Computed values

Crystal & Symmetry & Theory & Result \\
\hline
CaAu$_{2}$Si (calcium gold silicide) & Cmcm & r2SCAN & interband ε2 (3 eV) 17; interband ε2 (5 eV) 5.8 \\
intermetallic Sc$_{2}$AuZn$_{2}$ & Cm & r2SCAN & interband ε2 (0.5 eV) 81; interband ε2 (0.75 eV) 69; interband ε2 (1 eV) 51; interband ε2 (1.25 eV) 32; interband ε2 (1.5 eV) 24; interband ε2 (2 eV) 14 \\
intermetallic CuAu$_{9}$In$_{2}$ & P4/mmm & r2SCAN & interband ε2 (3 eV) 8.2; interband ε2 (5 eV) 5.0 \\
intermetallic LaNb$_{2}$Al$_{4}$ & I4/mmm & r2SCAN & interband ε2 (0.5 eV) 55; interband ε2 (0.75 eV) 41; interband ε2 (1 eV) 34; interband ε2 (1.25 eV) 24; interband ε2 (1.5 eV) 23; interband ε2 (2 eV) 17 \\
Ni$_{2}$InGe (nickel indium germanide) & P2$_{1}$/m & r2SCAN & interband ε2 (0.5 eV) 39; interband ε2 (0.75 eV) 36; interband ε2 (1 eV) 27; interband ε2 (1.25 eV) 20; interband ε2 (1.5 eV) 18; interband ε2 (2 eV) 14 \\
intermetallic Sc$_{2}$Au & Pnma & r2SCAN & interband ε2 (0.5 eV) 36; interband ε2 (0.75 eV) 24; interband ε2 (1 eV) 27; interband ε2 (1.25 eV) 26; interband ε2 (1.5 eV) 23; interband ε2 (2 eV) 16 \\
intermetallic ScMg$_{2}$Au$_{3}$ & P4/mmm & r2SCAN & interband ε2 (0.5 eV) 108; interband ε2 (0.75 eV) 53; interband ε2 (1 eV) 32; interband ε2 (1.25 eV) 20; interband ε2 (1.5 eV) 13; interband ε2 (2 eV) 13 \\
intermetallic Hf$_{2}$Zn$_{2}$Al & Cmmm & r2SCAN & interband ε2 (3 eV) 14; interband ε2 (5 eV) 10 \\
Fe2Rh3Cu & P4/mmm & r2SCAN & interband ε2 (0.5 eV) 14; interband ε2 (0.75 eV) 26; interband ε2 (1 eV) 23; interband ε2 (1.25 eV) 27; interband ε2 (1.5 eV) 39; interband ε2 (2 eV) 32 \\
Y2CuZn2 & C2/m & r2SCAN & interband ε2 (0.5 eV) 94; interband ε2 (0.75 eV) 61; interband ε2 (1 eV) 44; interband ε2 (1.25 eV) 31; interband ε2 (1.5 eV) 23; interband ε2 (2 eV) 13 \\
BaCuAs (barium copper arsenide) & P6$_{3}$/mmc & r2SCAN+rVV10 & interband ε2 (0.5 eV) 0.27; interband ε2 (0.75 eV) 0.05; interband ε2 (1 eV) 1.1; interband ε2 (1.25 eV) 2.7; interband ε2 (1.5 eV) 4.6; interband ε2 (2 eV) 15 \\
Ir$_{8}$PdZnB$_{6}$ (iridium palladium zinc boride) & Pmmm & r2SCAN & interband ε2 (3 eV) 15; interband ε2 (5 eV) 11 \\
SrMgPd2Ga & I-4m2 & r2SCAN & interband ε2 (0.5 eV) 48; interband ε2 (0.75 eV) 41; interband ε2 (1 eV) 33; interband ε2 (1.25 eV) 31; interband ε2 (1.5 eV) 22; interband ε2 (2 eV) 8.6 \\
intermetallic Mg$_{2}$Au$_{2}$Ga$_{3}$ & C2/m & r2SCAN & interband ε2 (0.5 eV) 71; interband ε2 (0.75 eV) 55; interband ε2 (1 eV) 44; interband ε2 (1.25 eV) 38; interband ε2 (1.5 eV) 30; interband ε2 (2 eV) 26 \\
intermetallic SmZn$_{5}$ & P6/mmm & r2SCAN & interband ε2 (0.5 eV) 45; interband ε2 (0.75 eV) 24; interband ε2 (1 eV) 23; interband ε2 (1.25 eV) 25; interband ε2 (1.5 eV) 22; interband ε2 (2 eV) 24 \\
intermetallic Mg$_{3}$In$_{4}$Ga & C2/m & r2SCAN & interband ε2 (3 eV) 6.3; interband ε2 (5 eV) 1.4 \\
intermetallic CaCu$_{10}$In & Pmmm & r2SCAN & interband ε2 (0.5 eV) 92; interband ε2 (0.75 eV) 57; interband ε2 (1 eV) 34; interband ε2 (1.25 eV) 28; interband ε2 (1.5 eV) 17; interband ε2 (2 eV) 11 \\
LaPtH$_{5}$ (lanthanum platinum hydride) & C2/c & r2SCAN & interband ε2 (3 eV) 2.6; interband ε2 (5 eV) 6.5 \\
intermetallic SrSn$_{4}$ & Cmcm & r2SCAN & interband ε2 (0.5 eV) 138; interband ε2 (0.75 eV) 79; interband ε2 (1 eV) 54; interband ε2 (1.25 eV) 41; interband ε2 (1.5 eV) 31; interband ε2 (2 eV) 19 \\
intermetallic Ba$_{5}$LaPd$_{4}$ & C2/m & r2SCAN & interband ε2 (0.5 eV) 42; interband ε2 (0.75 eV) 29; interband ε2 (1 eV) 19; interband ε2 (1.25 eV) 14; interband ε2 (1.5 eV) 13; interband ε2 (2 eV) 11 \\
Ca$_{2}$Ag$_{2}$Si (calcium silver silicide) & Immm & r2SCAN & interband ε2 (0.5 eV) 20; interband ε2 (0.75 eV) 20; interband ε2 (1 eV) 19; interband ε2 (1.25 eV) 25; interband ε2 (1.5 eV) 35; interband ε2 (2 eV) 23 \\
intermetallic Mg$_{3}$Zr$_{2}$In$_{3}$ & Pmmm & r2SCAN & interband ε2 (3 eV) 12; interband ε2 (5 eV) 12 \\
L12 VPd$_{3}$ & - & r2SCAN & interband ε2 (0.5 eV) 114; interband ε2 (0.75 eV) 54; interband ε2 (1 eV) 45; interband ε2 (1.25 eV) 40; interband ε2 (1.5 eV) 33; interband ε2 (2 eV) 27 \\
TiMoAs$_{4}$ (titanium molybdenum arsenide) & Cm & r2SCAN & interband ε2 (3 eV) 22; interband ε2 (5 eV) 16 \\